Crystal; Space group; Theory; E_f [eV atom⁻¹]; measured
AlB2-type TiB2; P6/mmm; PET-MAD-S 1.6 (machine-learned potential); -1.1; formation enthalpy = -323.84 kJ/mol (AlB2 type, 298 K)